Computed values

| Crystal | Space group | Case | observed | Functional | Remark | Result |
|---|---|---|---|---|---|---|
| pyrite-type PtP2 | Pa-3 | Te substituting for P, 1 in 32 | - | r2SCAN meta-GGA | - | unit cell dimension a 5.756 Å; average distance from the dopant site to its 4 nearest neighbors 2.519 Å; volumetric strain based on volume per atom 1.738 % |
| Ba6Pt2PdAu | R3 | Mn substituting for Pt (site 1 of 2), 1 in 6 | - | r2SCAN meta-GGA | - | unit cell dimension a 7.999 Å; c-axis lattice parameter 22.15 Å; average distance from the dopant site to its 6 nearest neighbors 3.383 Å; volumetric strain based on volume per atom 1.053 % |
| hexagonal Ti5P3 | P63/mcm, #193 | - | a = 7.218, c = 5.083 Å (Mn5Si3 type, Ti-rich) | r2SCAN meta-GGA | - | unit cell dimension a 7.264 Å; c-axis lattice parameter 5.050 Å |
| triclinic Hf3ZrSe5Te3 | P1, #1 | - | - | r2SCAN+D3(BJ) | - | unit cell dimension a 3.826 Å; lattice constant b 6.650 Å; c-axis lattice parameter 13.58 Å |
| Sr2CaZn3Sn4 | P-4m2 | - | - | r2SCAN meta-GGA | - | unit cell dimension a 4.704 Å; c-axis lattice parameter 12.05 Å |
| silver ferrite | - | (001) thin film, ~10 Å thick, indexed on the ordered crystal's axes | - | DFT (PBEsol) | - | unit cell dimension a 2.736 Å; lattice constant b 12.77 Å; mean nearest-neighbor separation 1.933 Å; distance between the outermost atomic planes 8.306 Å |
| NiRhF6 | R-3 | Cu substituting for Ni, 1 in 4 | - | r2SCAN meta-GGA | - | unit cell dimension a 4.898 Å; c-axis lattice parameter 13.47 Å; average distance from the dopant site to its 6 nearest neighbors 1.948 Å; volumetric strain based on volume per atom -0.758 % |
| monoclinic TiZr2N | C2/m, #12 | - | - | r2SCAN meta-GGA | - | unit cell dimension a 5.268 Å; lattice constant b 9.968 Å; c-axis lattice parameter 3.325 Å; ρ 5.989 g/cm^3; mean nearest-neighbor separation 2.150 Å; average distance from Ti to its 2 nearest neighbors 2.044 Å |
| monoclinic potassium dichloroiodate | C2/c, #15 | - | - | HSE06 hybrid DFT | - | unit cell dimension a 14.91 Å; lattice constant b 4.986 Å; c-axis lattice parameter 9.055 Å; ρ 2.460 g/cm^3; mean nearest-neighbor separation 2.709 Å; cell angle beta (conventional cell) 108.2 degrees |
| orthorhombic Ir2Si | Pnma, #62 | point defect Cu(Si), 1 out of 8 | - | r2SCAN meta-GGA | - | unit cell dimension a 5.256 Å; lattice constant b 3.998 Å; c-axis lattice parameter 7.663 Å; average distance from the dopant site to its 7 nearest neighbors 2.537 Å; volumetric strain based on volume per atom -0.206 % |
| monoclinic MgHf2Ni9 | C2/m, #12 | - | - | DFT (PBEsol) | - | unit cell dimension a 8.239 Å; lattice constant b 4.757 Å; c-axis lattice parameter 8.246 Å |
| orthorhombic SnSi2Ge3 | Pmm2, #25 | - | - | r2SCAN meta-GGA | - | unit cell dimension a 4.053 Å; lattice constant b 4.063 Å; c-axis lattice parameter 17.26 Å |
| CaY2Pd | P4/mmm | Sc substituting for Y, 1 in 16 | - | r2SCAN meta-GGA | - | unit cell dimension a 3.549 Å; c-axis lattice parameter 9.335 Å; average distance from the dopant site to its 13 nearest neighbors 3.423 Å; volumetric strain based on volume per atom -0.939 % |
| elpasolite K2NaCuF6 | - | point defect Hg(Cu), 1 out of 4 | - | DFT (PBEsol) | - | unit cell dimension a 8.343 Å; average distance from the dopant site to its 6 nearest neighbors 2.155 Å; volumetric strain based on volume per atom 4.177 % |
| CsAlTe2 | P1 | - | - | HSE06 hybrid DFT | - | unit cell dimension a 10.61 Å; lattice constant b 10.65 Å; c-axis lattice parameter 14.11 Å |
| hexagonal SrAu6Ga4 | P-6m2, #187 | point defect Sn(Ga) (9-fold site), 1 out of 12 | - | r2SCAN meta-GGA | - | unit cell dimension a 7.461 Å; c-axis lattice parameter 4.392 Å; average distance from the dopant site to its 9 nearest neighbors 2.904 Å; volumetric strain based on volume per atom 1.983 % |
| Zn4SeTe3 | Pmm2 | Ga substituting for Zn (next to 4 Te), 1 in 16 | - | r2SCAN meta-GGA | - | unit cell dimension a 4.269 Å; lattice constant b 8.530 Å; c-axis lattice parameter 6.012 Å; average distance from the dopant site to its 4 nearest neighbors 2.738 Å; volumetric strain based on volume per atom 1.240 % |
| Mg2TiSiN4 | Pmn21 | O substituting for N (site 1 of 3), 1 in 16 | - | HSE06 hybrid DFT | - | unit cell dimension a 6.401 Å; lattice constant b 5.664 Å; c-axis lattice parameter 5.058 Å; average distance from the dopant site to its 4 nearest neighbors 1.991 Å; volumetric strain based on volume per atom 0.411 % |
| orthorhombic Ru2CuAl3 | Pmma, #51 | - | - | r2SCAN meta-GGA | - | unit cell dimension a 4.158 Å; lattice constant b 3.010 Å; c-axis lattice parameter 12.64 Å; ρ 7.275 g/cm^3; mean nearest-neighbor separation 2.533 Å; separation of the closest pair of atoms 2.502 Å |
| tantalum diselenide | - | point defect Te(Se) in a sheet, 1 out of 24 | - | r2SCAN meta-GGA | doubtful: the cells may differ in a second way, such as a distortion that only some of them made, so their differences needn't come from the stated change | unit cell dimension a 3.483 Å; distance between the outermost atomic planes 3.573 Å; per-atom area change ΔA/A0 0.883 % |
| Ta5W2VC8 | Cm | - | - | r2SCAN meta-GGA | - | unit cell dimension a 10.32 Å; lattice constant b 3.110 Å; c-axis lattice parameter 10.86 Å |
| hexagonal Ca2HfIr3 | P63/mmc, #194 | point defect W(Hf), 16.7% W-doped | - | r2SCAN meta-GGA | - | unit cell dimension a 5.692 Å; c-axis lattice parameter 8.126 Å; average distance from the dopant site to its 6 nearest neighbors 2.589 Å; volumetric strain based on volume per atom -0.982 % |
| IrGa4Al | I4/mcm | Ag substituting for Ir, 12.5% Ag | - | r2SCAN meta-GGA | - | unit cell dimension a 6.436 Å; c-axis lattice parameter 9.685 Å; average distance from the dopant site to its 10 nearest neighbors 2.704 Å; volumetric strain based on volume per atom 0.788 % |
| tetragonal Mo2Pd3 | I4/mmm, #139 | - | - | r2SCAN meta-GGA | - | unit cell dimension a 2.735 Å; c-axis lattice parameter 20.07 Å; ρ 11.31 g/cm^3; mean nearest-neighbor separation 2.735 Å; separation of the closest pair of atoms 2.735 Å |